First-principles data

Formula & System & Theory & Remark & Result \\
\hline
adsorbed HF on the hydroxylated (001) surface of monoclinic HfO2, with 7.6 bridging OH groups per nm² & molecularly adsorbed at 0.95 per nm² & rev-vdW-DF2//r²SCAN+rVV10 & not checked against measurements; at best metastable, as a reacted form is lower in r2SCAN+rVV10 & Ead (negative values indicate attraction to the surface) -0.68 eV \\
H2 adsorbed on bare TiSi2(001), Strukturbericht type C54 & molecularly adsorbed at 0.64 per nm² & r²SCAN+rVV10 & not checked against measurements; the thin slab distorts; the surface is metastable, as it has a lower form & Ead (negative values indicate attraction to the surface) -0.43 eV \\
iPrNH2 adsorbed on bare Cu(111) & molecularly adsorbed at 1.14 per nm² & r²SCAN+rVV10 & this method missed its lab check & Ead (negative values indicate attraction to the surface) -1.08 eV \\
MeNH2 adsorbed on Ru(0001), with a full layer of H in fcc hollows & molecularly adsorbed at 0.99 per nm² & RPBE & not checked against measurements & Ead (negative values indicate attraction to the surface) -0.01 eV \\
SiMe3(OEt) adsorbed on TiN(111), with a full layer of O in the places of the next N, and H on one O in three & molecularly adsorbed at 1.08 per nm² & r²SCAN+rVV10 & not checked against measurements; an idealized termination & Ead (negative values indicate attraction to the surface) -1.00 eV \\
Hf(NEt2)4 adsorbed on amorphous SiO2 with 4.1 F per nm² & molecularly adsorbed at 0.69 per nm² & rev-vdW-DF2//r²SCAN+rVV10 & not checked against measurements; one small patch, and a learned potential made the glass; the surface is metastable, as it has a lower form & Ead (negative values indicate attraction to the surface) -1.12 eV \\
SiF3I adsorbed on Mo/Si-terminated tetragonal MoSi2(110) & - & RPBE//rev-vdW-DF2 & the same calculation in rev-vdW-DF2 missed its lab check & adsorption energy, with more negative values meaning stronger binding -0.05 eV; formation energy (gas-phase reference states: HF, SiH4, HI, H2) -4.03 eV \\
SiH2Cl2/α-Al2O3(0001) adsorption system, bare surface & molecularly adsorbed at 0.73 per nm² & RPA+rSE@PBEsol//r²SCAN+rVV10 & not checked against measurements; at best metastable, as a reacted form is lower in r2SCAN+rVV10 & Ead (negative values indicate attraction to the surface) -0.89 eV \\
Mo((CH3)3CN)2(N(CH3)2)2 adsorbed on Mo(110) precovered with 1.1 (CH3)3CN per nm² & 1.75 nm² cell & rev-vdW-DF2 & this method missed its lab check on clean surfaces; an adsorbed state may be short-lived & adsorption energy, with more negative values meaning stronger binding -4.26 eV; ΔE_ads relative to the clean surface (positive = weaker adsorption) 0.42 eV \\
HCl on the GaN(0001) surface with three F atoms per four top-layer Ga & molecularly adsorbed at 0.95 per nm² & rev-vdW-DF2//r²SCAN+rVV10 & not checked against measurements; the slab has an unscreened polarization field; at best metastable, as a reacted form is lower in r2SCAN+rVV10 & Ead (negative values indicate attraction to the surface) -0.16 eV \\
nitrogen atom adsorbed on the clean (110) facet of RuO2 & surface concentration 0.85E14 cm-2 & RPBE & the same calculation in r2SCAN+rVV10 missed its lab check; the slab's magnetism is unchecked; at best metastable, as a reacted form is lower in r2SCAN+rVV10 & Ead (negative values indicate attraction to the surface) -3.73 eV; adsorption energy E_ads, with ½ E(N2) as the adsorbate reference 1.33 eV \\
C2H6 on Si-terminated tetragonal WSi2(112) & - & RPBE//rev-vdW-DF2 & the same calculation in rev-vdW-DF2 missed its lab check & adsorption energy, with more negative values meaning stronger binding 0.12 eV; formation energy relative to CH4(g) and H2(g) 0.95 eV \\
NiCp2 adsorbed on Ni-terminated δ-Ni2Si(100) (axes b < a < c) precovered with 6.4 CH3 per nm² & 1.57 nm² cell & optB88-vdW//rev-vdW-DF2 & the same calculation in rev-vdW-DF2 missed its lab check on clean surfaces & adsorption energy, with more negative values meaning stronger binding -1.05 eV; ΔE_ads relative to the clean surface (positive = weaker adsorption) 0.63 eV \\
NH3 on bare silicon(111), (2×2) with adatoms and rest atoms & molecularly adsorbed at 0.65 per nm² & RPA+rSE@PBEsol//r²SCAN+rVV10 & this method missed its lab check & Ead (negative values indicate attraction to the surface) -0.89 eV \\
adsorbed CH3CH(CH3)NH2 on Rh(111) & - & r²SCAN+rVV10//rev-vdW-DF2 & the same calculation in rev-vdW-DF2 missed its lab check; the slab's lower magnetic state isn't used & adsorption energy, with more negative values meaning stronger binding -1.63 eV; ΔEf (vs. CH4(g), NH3(g), H2(g)) 0.71 eV \\
NH3* on bixbyite Y2O3(111) fluorinated to 9.3 F per nm² & molecularly adsorbed at 0.52 per nm² & rev-vdW-DF2//r²SCAN+rVV10 & not checked against measurements; one of several forms of this termination & Ead (negative values indicate attraction to the surface) -0.92 eV \\
adsorbed HCOOH on an isolated S-deficient MoS2 monolayer, one out of every 16 upper-face S atoms being absent & molecularly adsorbed at 0.72 per nm² & HSE06-D3//r²SCAN+rVV10 & not checked against measurements & Ead (negative values indicate attraction to the surface) -0.36 eV \\
InCp adsorbed on hydroxylated β-Ga2O3(010), with 5.8 terminal OH and 5.8 bridging OH per nm² & molecularly adsorbed at 0.73 per nm² & HSE06-D3//r²SCAN+rVV10 & not checked against measurements & Ead (negative values indicate attraction to the surface) -0.75 eV \\
SiI4/β-Si3N4(0001) with 6.0 NH2 and 6.0 NH per nm² & molecularly adsorbed at 0.67 per nm² & ωB97M-V//r²SCAN+rVV10 & not checked against measurements & Ead (negative values indicate attraction to the surface) -0.59 eV \\
HF adsorbed on Ge(111)-(1×1)-Cl with monolayer Cl termination of the top Ge atoms & molecularly adsorbed at 0.80 per nm² & ωB97M-V//r²SCAN+rVV10 & not checked against measurements & Ead (negative values indicate attraction to the surface) -0.13 eV \\
HCN adsorbed on Si-terminated IrSi(011) (axes b < a < c) & - & rev-vdW-DF2 & this method missed its lab check & adsorption energy, with more negative values meaning stronger binding -1.29 eV; ΔEf (vs. CH4(g), NH3(g), H2(g)) 1.92 eV \\
Ti(NMe2)4 adsorbed on bare CoSi2(111), ending in a Si-Co-Si trilayer & molecularly adsorbed at 0.91 per nm² & r²SCAN+rVV10 & not checked against measurements & Ead (negative values indicate attraction to the surface) -3.11 eV \\
Si(nPr)(OMe)3 adsorbed on hydroxylated anatase TiO2(001), with 4.7 terminal OH per nm² & molecularly adsorbed at 0.78 per nm² & rev-vdW-DF2//r²SCAN+rVV10 & not checked against measurements; the real surface's reconstruction is left out & Ead (negative values indicate attraction to the surface) -1.25 eV \\
HfCl4 on the clean rutile SnO2(110) surface & molecularly adsorbed at 0.78 per nm² & RPA+rSE@PBEsol//r²SCAN+rVV10 & not checked against measurements; partly dissociated, with a bond stretched by over 18%; depends on the slab's thickness; at best metastable, as a reacted form is lower in r2SCAN+rVV10 & Ead (negative values indicate attraction to the surface) -3.02 eV \\